DFT results

ordered Cd0.5Zn0.5Te0.5Se0.5 in I212121, no. 24 by r2SCAN+rVV10 and r2SCAN (remark: signs depend on the cell's orientation) → piezoelectric polarisation per unit strain, e14 -0.09 C/m2, piezoelectric polarisation per unit strain, e25 -0.09 C/m2, piezoelectric polarisation per unit strain, e36 -0.07 C/m2
ZnCr2VO6 in P1 by r2SCAN+U and HSE06 (remark: signs depend on the cell's orientation) → piezoelectric polarisation per unit strain, e11 -0.18 C/m2, piezoelectric polarisation per unit strain, e12 -0.81 C/m2, piezoelectric polarisation per unit strain, e13 -0.21 C/m2, piezoelectric polarisation per unit strain, e14 0.14 C/m2, piezoelectric polarisation per unit strain, e15 -0.82 C/m2, piezoelectric polarisation per unit strain, e16 -0.30 C/m2
F1 O1 V1 in P21, no. 4 by r2SCAN+U and HSE06 (remark: signs depend on the cell's orientation) → piezoelectric polarisation per unit strain, e34 -0.80 C/m2, piezoelectric polarisation per unit strain, e36 -0.10 C/m2
O3 Ti1 Y1 in Cc, no. 9 by r2SCAN+U and HSE06 (remark: signs depend on the cell's orientation) → piezoelectric polarisation per unit strain, e31 0.00 C/m2, piezoelectric polarisation per unit strain, e32 0.13 C/m2, piezoelectric polarisation per unit strain, e33 0.00 C/m2, piezoelectric polarisation per unit strain, e35 -0.05 C/m2
KYSiS4 in P21 by r²SCAN (remark: signs depend on the cell's orientation) → piezoelectric polarisation per unit strain, e14 -0.03 C/m2, piezoelectric polarisation per unit strain, e16 -0.07 C/m2, piezoelectric polarisation per unit strain, e21 0.12 C/m2, piezoelectric polarisation per unit strain, e22 0.27 C/m2, piezoelectric polarisation per unit strain, e23 -0.11 C/m2, piezoelectric polarisation per unit strain, e25 -0.02 C/m2
langasite Ba3Fe3NbSi2O14 by r2SCAN+U and HSE06 (remark: signs depend on the cell's orientation) → piezoelectric polarisation per unit strain, e11 -0.46 C/m2, piezoelectric polarisation per unit strain, e14 0.03 C/m2
ordered CuAlTe0.5Se1.5 in C2, no. 5 by r²SCAN (remark: signs depend on the cell's orientation) → piezoelectric polarisation per unit strain, e34 -0.03 C/m2, piezoelectric polarisation per unit strain, e36 -0.01 C/m2
Ir2 Nb1 Sb2 Y1 in Pmn21, no. 31 by r²SCAN (remark: signs depend on the cell's orientation) → piezoelectric polarisation per unit strain, e15 0.19 C/m2, piezoelectric polarisation per unit strain, e24 0.09 C/m2, piezoelectric polarisation per unit strain, e31 0.30 C/m2, piezoelectric polarisation per unit strain, e32 0.04 C/m2, piezoelectric polarisation per unit strain, e33 0.22 C/m2
O5 P2 in Fdd2, no. 43 by r²SCAN (remark: signs depend on the cell's orientation) → piezoelectric polarisation per unit strain, e15 -0.24 C/m2, piezoelectric polarisation per unit strain, e24 -0.30 C/m2, piezoelectric polarisation per unit strain, e31 -0.15 C/m2, piezoelectric polarisation per unit strain, e32 -0.20 C/m2, piezoelectric polarisation per unit strain, e33 -0.32 C/m2
F6 Ge1 Te2 Zn3 in C2, no. 5 by r²SCAN (remark: signs depend on the cell's orientation) → piezoelectric polarisation per unit strain, e34 -0.01 C/m2, piezoelectric polarisation per unit strain, e36 0.09 C/m2
Al1 F6 Li1 Mg1 in P321, no. 150 by r²SCAN (remark: signs depend on the cell's orientation) → piezoelectric polarisation per unit strain, e11 0.02 C/m2, piezoelectric polarisation per unit strain, e14 -0.12 C/m2
Tl3Cu3Ta2S8 in C2 by r2SCAN+rVV10 and r2SCAN (remark: signs depend on the cell's orientation) → piezoelectric polarisation per unit strain, e14 0.01 C/m2, piezoelectric polarisation per unit strain, e16 -0.11 C/m2, piezoelectric polarisation per unit strain, e21 -0.07 C/m2, piezoelectric polarisation per unit strain, e22 0.04 C/m2, piezoelectric polarisation per unit strain, e23 0.23 C/m2, piezoelectric polarisation per unit strain, e25 -0.03 C/m2
Cd1 Cl1 O15 Rb4 V5 in P4, no. 75 by r²SCAN (remark: signs depend on the cell's orientation) → piezoelectric polarisation per unit strain, e14 -0.09 C/m2, piezoelectric polarisation per unit strain, e15 -0.05 C/m2, piezoelectric polarisation per unit strain, e31 0.05 C/m2, piezoelectric polarisation per unit strain, e33 -0.54 C/m2
C1 O8 Rb3 V1 in Cm, no. 8 by r²SCAN (remark: signs depend on the cell's orientation) → piezoelectric polarisation per unit strain, e31 0.06 C/m2, piezoelectric polarisation per unit strain, e32 -0.08 C/m2, piezoelectric polarisation per unit strain, e33 0.10 C/m2, piezoelectric polarisation per unit strain, e35 0.06 C/m2
S2 Ti1 in P63mc, no. 186 by r2SCAN+rVV10 and r2SCAN (remark: signs depend on the cell's orientation) → piezoelectric polarisation per unit strain, e15 -0.02 C/m2, piezoelectric polarisation per unit strain, e31 0.05 C/m2, piezoelectric polarisation per unit strain, e33 0.14 C/m2
Ge1 Se1 Te1 in P1, no. 1 by r2SCAN+rVV10 and r2SCAN (remark: signs depend on the cell's orientation) → piezoelectric polarisation per unit strain, e21 0.21 C/m2, piezoelectric polarisation per unit strain, e22 0.04 C/m2, piezoelectric polarisation per unit strain, e23 0.03 C/m2, piezoelectric polarisation per unit strain, e24 0.08 C/m2, piezoelectric polarisation per unit strain, e25 -0.19 C/m2, piezoelectric polarisation per unit strain, e26 0.06 C/m2